Computed values

Q: What does r2SCAN give for CaSrBN2Cl (space group Pnma, orthorhombic)?
A: The bulk elastic modulus is 57 GPa.

Task: estimate the HSE06 result for HfMg4Te6 (space group P-31m, trigonal).
Answer: calculated min. direct gap 1.36 eV

Task: estimate the r2SCAN result for SnCaSr (space group Pnma, orthorhombic).
Answer: magnetic moment per atom 0.00 μB per atom

Q: What does r2SCAN give for TaN (space group C2/m, monoclinic)?
A: The E_f is -1.22 eV atom⁻¹.
Experimentally, TaN (phase not stated) has a formation enthalpy of -58.2 kcal/mol, or -1.26 eV/atom (298 K).

Task: estimate the r2SCAN result for Zr12YC8O8 (space group R-3m, rhombohedral).
Answer: magnetic moment per atom 0.00 μB per atom

Q: What does r2SCAN give for Cu4Ca3SrN4 (space group P-4m2, tetragonal)?
A: The calculated energy band gap is 0.30 eV.

Q: What does r2SCAN give for Al20AsN19 (space group Pm, monoclinic)?
A: The cell volume per atom is 10.9 Å^3/atom.

Task: estimate the r2SCAN+rVV10 result for InNaTe2 (space group R-3m, rhombohedral).
Answer: calculated min. direct gap 0.61 eV

Q: What does r2SCAN+rVV10 give for SnThLi3As3 (space group R-3m, rhombohedral)?
A: The cell volume per atom is 22.1 Å^3/atom.

Task: estimate the r2SCAN result for a Pt2Ir6B8IBr2(001) slab (space group P-1, triclinic).
Answer: work function Φ 5.56 eV

Task: estimate the r2SCAN result for GaZnPtYb (space group Pnma, orthorhombic).
Answer: bulk elastic modulus 88 GPa

Task: estimate the r2SCAN+rVV10 result for a PtCs2Te2(100) slab (space group C2/m, monoclinic).
Answer: surface energy per unit area 0.45 J m⁻²